formula & space group & system & functional & energy gap from paramagnetic DMFT [eV] & ratio of the DMFT effective mass to the band mass & linear specific-heat coefficient γ (DMFT, per f.u.) [mJ/(mol K²)] & largest screened local moment along one axis from paramagnetic DMFT [μ_B] & max. local √⟨m_z²⟩ (DMFT) [μ_B] \\
\hline
AgNiO3 & R-3 & double counting: fixed, bands: r2scan, kelvin: 600 & r2SCAN+DMFT at 600 K with a fixed double counting, paramagnetic & 0.0 & 1.31 & 11.3 & 0.19 & 1.22 \\